First-principles data

PBEsol on r²SCAN geometries predicts that Si on Mo's site (0.4 Å into the electrode from the electrode's outer plane; nearest its centre are Si at 0.0 Å, Mo at 2.5 Å and Mo at 2.5 Å) in a stack of (010)-oriented monoclinic HfO₂ between (110)-oriented molybdenum electrodes with an additional 5.6 oxygen atoms per square nanometre (remark: atoms' shifts narrowly missed their lab check; one small model of the interface; includes a wider rearrangement of the stack) has a defect-induced initial-state ΔE_B(Hf 4f) for one atom at a distance of 3.5 Å from the defect center of 0.11 eV and a defect-induced initial-state ΔE_B(Mo 3d) for one atom at a distance of 4.0 Å from the defect center of -0.01 eV.
PBEsol on r²SCAN geometries gives Al on Hf's site (2.9 Å into the amorphous HfO2 from the electrode's outer plane; nearest its centre are Al at 0.0 Å, O at 1.7 Å and O at 1.8 Å) in a stack of metal-insulator-metal stack (amorphous HfO₂, Ti₃AlC(001) electrodes) (remark: atoms' shifts narrowly missed their lab check; one small model of the interface; includes a wider rearrangement of the stack; the stack's own moments are left out) a defect-induced initial-state Hf 4f binding-energy shift for one atom 3.5 Å from the defect center (lower-valued of 2 site types at that distance) of 0.20 eV, a defect-induced chemical shift of the hafnium 4f binding energy (initial state, one atom, higher-valued of 2 environments at 3.5 Å from the defect centre) of 0.41 eV and a defect-induced initial-state ΔE_B(O 1s) for one atom at a distance of 3.5 Å from the defect center of 0.13 eV.